First-principles data

PBEsol ΔSCF on r2SCAN+rVV10 geometries gives an N atom (in C6H18N3Zr; bonded to 2 C and Zr; one of 3 alike) of the adsorbed product of the step O-H* + Zr(NMe2)4 → O-Zr(NMe2)3* + HNMe2 on OH-terminated α-cristobalite SiO₂(101) bearing 4.9 single Si–OH groups per square nanometer (0.61 nm⁻² coverage) (remark: its lab check passed, but had no case like this; the product may have lower forms) a N 1s binding energy (referenced to the vacuum level of the adsorbate-free surface, calibrated to one measured line) of 403.31 eV. RPBE//rev-vdW-DF2 gives CH₃CH₂O* on Ru(0001) at an EtCp precoverage of 1.9 nm⁻² (periodic surface cell of 1.59 square nanometres) (remark: the same calculation in rev-vdW-DF2 missed its lab check on clean surfaces; the clean surface's cell may differ in width) a ΔΔE_ads vs. clean surface (positive = weaker binding) of 0.24 eV. r2SCAN+SOC + Boltzmann transport with a constant mean free path gives pyrite-type RhSe2 [Pa-3] (r2SCAN structure) (remark: the same calculation in r2SCAN missed its lab check) a single-band carrier concentration at 295 K from the absolute value of the mean R_H of 2.78 ×10²² cm⁻³ and a μ_Hall/ℓ (T = 295 K, MFP ℓ in nm) of 1.83 cm²/(V s). RPBE//rev-vdW-DF2 predicts that the reaction SiHI* → SiH* + I* on Cu(111) has an E_a from the adsorbed reactant of 0.23 eV. PBEsol predicts that Hf₀.₅Zr₀.₅O₂, tetragonal, S.G. P42/nmc, 6.25% of cation sites occupied by Si (zero stress, one Hf₁₅Zr₁₅Si₂O₆₄ special quasirandom structure (SQS)) (remark: not checked against measurements; the tetragonal cell is distorted, and is tetragonal only on average; the cell is held, and may deform if free) has a tr(ε_∞)/3 of 5.24. r2SCAN-D4//ωB97X-D3(BJ) predicts that the gas-phase dissociative ionization e⁻ + ZnH(tBu) → ZnH + tBu⁺ + 2 e⁻ (remark: not checked against measurements) has a thermodynamic energy threshold E_thr at 0 K of 9.03 eV. PBEsol on r2SCAN+rVV10 geometries gives a (0001) slab of AlN in the wurtzite structure between the VO₂ faces of shorted SrVO₃(001) electrodes (film thickness 8 cation planes, cubic perovskite SrVO₃ electrodes strained to the film, sharp interfaces, single domain) (remark: the same calculation in HSE06 missed its lab check; an electrode reconstructed; sensitive to spin) an n-type Schottky barrier with polarisation pointing away from the interface of 2.94 eV, an E_C − E_F at the interface that the polarisation points towards of 1.42 eV, an E_F − E_V at the interface that the polarisation points away from of 1.24 eV and a hole barrier height for polarization directed toward the interface of 2.75 eV. r2SCAN+rVV10 gives the reaction H2O → OH* + H* (dissociative adsorption) on bare Mo(110) facet (1.12 nm² simulation cell) a Bader charge of the reacting O atom at the transition state of -1.22 e and a Bader charge of the reacting H atom at the transition state of 0.22 e. r2SCAN predicts that an In atom (neighbours O at 2.11, 2.12, 2.14, 2.19, 2.24 and 2.36 Å; nearest metal Ga at 3.00 Å; 5.23 Å from the defect) at an O vacancy (charge +1; the missing O was bonded to 1 In and 2 Zn; nearest metals Zn at 1.7 Å, In at 2.2 Å, Zn at 2.3 Å, Zn at 3.7 Å and In at 4.0 Å) in amorphous InGaZnO4 of low density (5.24 g/cm³) (remark: a learned potential made the glass; this form is never the stable one in HSE06) has a s-like net spin within the atom's PAW radius of 0.004 electrons, a p-orbital spin population in the atom's PAW sphere of 0.003 electrons and a d component of the site-projected spin magnetisation (PAW sphere) of 0.002 electrons. r2SCAN predicts that an O atom (bonded to 4 Zn; 3.18 Å from the defect) at interstitial H (charge -1; as a hydroxyl; nearest metals In at 2.4 Å, Zn at 2.5 Å, Zn at 2.6 Å, Zn at 2.8 Å and Zn at 2.9 Å) in amorphous In-Zn-O with In:Zn = 1:3 (remark: such values missed their lab check; a learned potential made the glass; it may ionize in a larger cell; metals trap two of the electrons, and in HSE06 such forms are almost never as stable as charge +1; includes a lasting rearrangement of the glass) has a ¹⁷O quadrupole coupling C_Q (eQV_zz/h) of -2.14 MHz and a quadrupole asymmetry parameter η of 0.38. CCSD(T)//PBE0-D3(BJ) gives the gas-phase reaction SiH3N(CH3)2 → HN(CH3)2 + SiH2 (remark: not checked against measurements) an enthalpy of reaction at 298 K of 271.5 kJ mol⁻¹. r2SCAN on r2SCAN+rVV10 geometries predicts that a surface O atom (bonded to Hf, and to Hf of the adsorbate; accepting an H bond from O; level with the adsorbate-free surface's top heavy atom) beside the adsorbed product of the step O-H* + Hf(OtBu)4 → O-Hf(OtBu)3* + tBuOH on hydroxylated m-HfO₂(-111) slab with 2.3 singly coordinated and 2.3 bridge-bonded OH groups per nm² of surface (0.76 nm⁻² coverage) (remark: the product may have lower forms) has a Bader effective charge of oxygen in the ground state of -1.24 e and a QTAIM charge of O in the presence of the core hole, including the hole's charge of -0.74 e. r2SCAN gives V_O with added F near the a-Al₂O₃/a-InGaZn₄O₇ interface (at a depth of 0.7 Å in amorphous Al₂O₃ from interface 1) (remark: one site in one model; includes a wider rearrangement of the stack; not checked against measurements) a binding energy of F relative to a free F atom (positive if bound), charge state +1 before and after binding of 6.86 eV. rev-vdW-DF2//r2SCAN+rVV10 gives the reaction Mn* + 2 Cl* + 2 Hacac(g) → Mn vacancy + Mn(acac)2(g) + 2 HCl(g) at a top Mn atom (originally bonded to 5 Cl) on MnCl₂(10-14) (in-plane supercell area: 1.58 nm2) (remark: r2SCAN+rVV10 missed its lab check on which materials etch) an overall reaction energy, normalised to the number of atoms removed of 2.26 eV. r2SCAN + Boltzmann transport predicts that CuAu3 [Pm-3m] (remark: this method missed its lab check) has a carrier mean free path of the electrons at 295 K, as the ρλ product over the electron-phonon resistivity of 20.8 nm and a current-weighted electron mean free path at 295 K of 22.9 nm. HSE06 on r2SCAN geometries gives an extra Cu atom in amorphous HfO2 (charge +1, Fermi level at mid-gap, mean over cells' lowest sites) (remark: not checked against measurements; a learned potential made the glass; the glass settled further in some cells) a solution energy relative to a free Cu atom of -2.50 eV. CCSD(T)//ωB97X-D3(BJ) gives the gas-phase ion-pair formation e⁻ + AuMe(CO) → Au(CO)⁺ + CH3⁻ + e⁻ (remark: not checked against measurements) a thermodynamic energy threshold E_thr at 0 K of 10.97 eV. optB88-vdW//rev-vdW-DF2 predicts that SiClF on Si-terminated tetragonal MoSi₂(112) (remark: the same calculation in rev-vdW-DF2 missed its lab check) has a formation energy ΔE_f with respect to gaseous HF, SiH₄, HCl and H₂ of -2.65 eV. scalar-relativistic r2SCAN predicts that a pair of neutral Rb and Nb atoms in vacuum (lowest state found, positive when the dipole vector (− to +) points toward Nb) has a dipole moment at a separation of 0.3 Å of 0.93 D, a dipole moment at a separation of 0.35 Å of -1.72 D, a dipole moment at a separation of 0.4 Å of -1.70 D, a dipole moment at a separation of 0.45 Å of 1.18 D, a dipole moment at a separation of 0.5 Å of -0.65 D and a dipole moment at a separation of 0.6 Å of -1.49 D. ωB97M-V//ωB97X-D3(BJ) predicts that gaseous ZrCl2(OEt) (name: dichloro(ethoxo)zirconium) has a cation relaxation energy (E_relaxed − E_neutral geometry) of -0.26 eV and an E(anion//anion) − E(anion//neutral) of -0.08 eV. B2GP-PLYP-D3(BJ)//ωB97X-D3(BJ) predicts that the gas-phase dissociative ionization e⁻ + PdCp(NH2) → Pd(NH2) + Cp⁺ + 2 e⁻ (remark: not checked against measurements) has a thermodynamic energy threshold E_thr at 0 K of 10.79 eV. RPBE gives Mo at the Σ5 (210)[001] symmetric tilt grain boundary in fcc Rh (one solute atom per 0.81 nm²) (remark: only its sign in r2SCAN was checked against measurements) a solute-induced change in the work of separation per solute atom in the Rice-Wang model, solute staying where cleavage leaves it (negative = embrittling) of 0.32 eV. ωB97M-V without VV10//ωB97X-D3(BJ) gives gaseous InMe(iPr) (name: isopropyl(methyl)indium) a molecular dipole moment of 0.40 D. optB88-vdW//rev-vdW-DF2 gives the reaction HCO* → CO* + H* on Si-terminated Mo3Si(110) (remark: not checked against measurements) a reaction energy for separately adsorbed reactants and products of -0.48 eV.